DFT results

* Ca5PdIn4 (space group P4/mmm, No. 123): r2SCAN bulk resistivity times mean free path along the axis where the product is largest 15.9 ×10⁻¹⁶ Ω m²
* Pa(SO4)2Br (space group P-3m1, No. 164): r2SCAN shifted to the HSE06 gap ordinary refractive index at 589 nm 2.01, c-axis refractive index at 589 nm 2.44
* Ba2Pd4InBi3 (space group P-4m2, No. 115): r2SCAN+rVV10 average volume of barium atoms by Bader partitioning 26.9 Å^3, average volume of palladium atoms by Bader partitioning 23.5 Å^3, average volume of indium atoms by Bader partitioning 23.1 Å^3, average volume of bismuth atoms by Bader partitioning 28.1 Å^3
* Ta3Rh4In (space group Pmma, No. 51): r2SCAN R at λ = 450 nm 51 %, R at λ = 550 nm 54 %, R at λ = 633 nm 57 %, R at λ = 650 nm 57 %